Computed values

## Ta$_3$N$_5$ (amorphous), one He atom
rev-vdW-DF2 on r2SCAN+rVV10 geometries results
remark: not checked against measurements; a learned potential made the glass; in some cells counted from a lower form of the glass
5-cell median of the bottleneck energy on the easiest diffusion path through the glass, relative to the most stable site: 1.63 eV